Computed values

compound & symmetry & method & atomic volume [Å3/atom] \\
\hline
SrLaPd2As2 & Imm2 & PBEsol & 22.2 \\
Rh$_{4}$PdAl$_{5}$ intermetallic & P4/mmm & PBEsol & 13.3 \\